- second transition state in the aqueous cleavage of the Si-N bond of Si(NH2)F2-NHSiH3 (a cluster model of silicon nitride) by HO2⁻ (keeping its O-O bond), 3 further explicit waters, etchant at 1 mol/L, associative path; at this point: H transfer: ωB97M-V/SMD//B3LYP-D4 Si-N Wiberg bond order (bond to the leaving group) 0.74, intrinsic atomic orbital charge on the central Si 1.87 e, intrinsic atomic orbital charge on the leaving N -1.18 e
- Mo(110) with half a monolayer of O adsorbed at three-fold hollows in a (2×1) pattern, C atom (in C9H24N3Zr; bonded to 2 H, N, C and Zr) of reacted Zr(NEtMe)4 (split into C9H24N3Zr (on Mo and O) and C3H8N (on Mo)), 0.55 nm⁻² coverage: RPBE ΔSCF on r2SCAN+rVV10 geometries (remark: its lab check passed, but had no case like this; other products may be lower) core-level C 1s binding energy (from the Fermi level, calibrated to one measured line) 285.93 eV
- 6-atom Rh cluster on hydroxylated monoclinic HfO<sub>2</sub>(-111), with 2.3 terminal OH and 2.3 bridging OH per nm², lowest total energy among the structures sampled, no cluster-surface reaction: rev-vdW-DF2 (remark: the same calculation in r2SCAN+rVV10 missed its lab check; may include a change of the surface itself) binding energy per atom against isolated adatoms (positive if bound) 1.02 eV, energy to detach one atom as an isolated adatom 1.54 eV
- diamond-cubic Ge (space group Fd-3m), C on Ge's site next to N on Ge's site, at the measured lattice, charge -2, spin 1/2, about C1 symmetry, nucleus: C with 1 N at 1.24 Å and 2 Ge at 2.05 to 2.10 Å, part of the defect, 4.3 Å from the atom with the most spin: PBEsol on HSE06 geometries (remark: probably depends on the cell's size) isotropic ¹³C hyperfine coupling a 2.87 MHz, axial ¹³C hyperfine coupling b (A∥ = a + 2b) -0.14 MHz, net spin on the atom (in its Voronoi cell) 0.003 electrons
- InGaZnO<sub>4</sub> with an amorphous structure, reaction Ga-O + CH3OH → Ga-OCH3 + H-O of one molecule with one Ga-O bond, at one 1.84 Å bond selected for low product energy, attacked Ga coordinated by 4 O, leaving O by 2 Ga and 1 Zn, its other bonds at 111° and 123° to the breaking bond: transition-state theory on r2SCAN+rVV10 (remark: not checked against measurements; a learned potential made the glass; other bonds change too; includes the molecule's move from another atom, where it may react more easily; rough, as the saddle's unstable mode wasn't resolved; no tunnelling or back reaction) log10 of the prefactor in s⁻¹ (including the zero-point term, 25 °C) 13.6, log10 of the prefactor in s⁻¹ (including the zero-point term, 400 °C) 13.3, log10 of the prefactor in s⁻¹ (including the zero-point term, 900 °C) 13.2
- Ru(acac) adsorbed on Al-terminated RuAl(100) precovered with 13.6 O per nm², 1.61 nm² cell, acac: acetylacetonate: RPBE//rev-vdW-DF2 (remark: the same calculation in rev-vdW-DF2 missed its lab check on clean surfaces; the surface itself rearranges; the layer rearranges into a lower form than its reference; an adsorbed atom has sunk below the surface; the layer has a lower arrangement that the search missed; the search may have missed a lower arrangement of the layer; may include a further rebuilding of the surface) formation energy (against Ru(s), CH4(g), H2O(g) and H2(g)) 6.05 eV
- reaction HCl* → Cl* + H* on Ni-terminated δ-Ni2Si(100) (axes b < a < c) precovered with 3.8 SiCl per nm², surface cell area 1.05 nm²: rev-vdW-DF2 (remark: not checked against measurements) reaction energy (each species adsorbed separately) -0.71 eV
- GaAl<sub>3</sub>P<sub>4</sub> (space group P-43m), iridium atom occupying a gallium lattice site, alloy with an ordered atomic arrangement: r2SCAN with HSE06 band edges (remark: such peaks were too low in GaN) emission peak if radiative (electron capture at charge +1) 1.08 eV
- SiO<sub>2</sub>(101) (α-cristobalite, 4.9 single silanols/nm²), band of the antisymmetric Si-O stretch of O bonded to two Si (one mode per cell) at the reacting site before the step O-SiMe3* + InMe3 → O-InMe2* + SiMe4 (earlier: SiMe3(NMe2) binds at O-H and loses NMe2 as HNMe2), cell area 1.6 nm²: r2SCAN+rVV10 (remark: not checked against measurements) infrared intensity (per cell, field normal to the surface) 320 km/mol
- Ca-doped m-HfO<sub>2</sub> (space group P21/c), 3.12 cat.% Ca, with 1.56% compensating and 3.12% uncompensated vacancies on the O sites, relaxed lattice parameters and positions (zero stress), one Hf<sub>31</sub>CaO<sub>61</sub> SQS, no configurational averaging: DFT-HSE06 (remark: not checked against measurements; only r2SCAN+rVV10 found the lowest electronic state) calculated band gap (counting any defect levels) 1.11 eV
- beryllium (Be) (space group P6<sub>3</sub>/mmc), pure shear stress on the (10-10) plane in the [-12-10] direction: DFT-PBEsol true shear stress (at 15.3% shear strain) 14.2 GPa, true shear stress (at 17.5% shear strain) 13.7 GPa, true shear stress (at 21% shear strain) 1.04 GPa
- In<sub>2</sub>O<sub>3</sub> in the Ia-3 structure with 3.12% substitution of In by Mn (9.5×10²⁰ cm⁻³), neutral dopant in a periodic supercell, site coordinated by 6 O, undoped r2SCAN lattice parameters, site symmetry 2, without SOC: HSE06 on r2SCAN geometries (remark: not checked against measurements; another form is close in energy, and other methods may prefer it) calculated mean energy of the majority-spin impurity band in the gap (above the valence band edge) 0.58 eV, calculated bottom of the majority-spin impurity band in the gap (above the valence band edge) 0.56 eV, calculated top of the majority-spin impurity band in the gap (above the valence band edge) 0.59 eV, filling of the majority-spin impurity band in the gap 100 %, share on Mn of the majority-spin impurity band in the gap 32 %, share on Mn's neighbors of the majority-spin impurity band in the gap 50 %
- the reaction Co(tmeda)Cl2* → Co(CH3N(CH2)CH2CH2N(CH3)CH3)Cl2* + H* on Si-terminated CoSi2(111) precovered with 6.1 I per nm², 1.49 nm² cell, tmeda: tetramethylethylenediamine: harmonic transition-state theory on r2SCAN+rVV10//rev-vdW-DF2 (remark: the same calculation in rev-vdW-DF2 missed its lab check on clean surfaces' barriers; the layer rearranges into a higher form than its reference, and a lower one may exist; the search may have missed a lower arrangement of the layer; the barrier may be too low, as DFT didn't follow the whole path; may be too fast, as any rise to the separated fragments isn't counted) log10 of the reaction probability per collision from the gas (300 °C, if the layer doesn't block it) -10.2
- aluminum nitride (AlN) (space group P6<sub>3</sub>mc), Li interstitial at the perfect 1/3⟨11-20⟩(0001) screw dislocation, Burgers vector 1/3⟨11-20⟩, line along ⟨11-20⟩, core structure: shuffle set, in the middle of a six-membered ring, one defect per 12.4 Å of line: DFT-r2SCAN distance from Li to its nearest atom (in the bulk, charge +1) 1.92 Å, Löwdin charge of Li (in the bulk, charge +1) 0.85 e
- Cu (space group Fm-3m), free-standing 1.07 nm thick (100) film, 6 atomic layers, with 7.8 N atoms/nm² adsorbed in an ordered layer on the top face: PBEsol on rescaled r2SCAN geometries (remark: not checked against measurements) adsorption energy per N atom (against ½ N2, negative if bound, without zero-point energy) 0.00 eV
- gaseous SiH3(hmds), name: (bis(trimethylsilyl)amino)silane: binary-encounter-Bethe (BEB) theory on G0W0 levels//ωB97X-D3(BJ) (remark: not checked against measurements) electron energy at the peak of the ionization cross section 68 eV